- TaNb3V4Al4 (Pmm2): r²SCAN mean bond length at the Nb site for 16-fold coordination 3.018 Å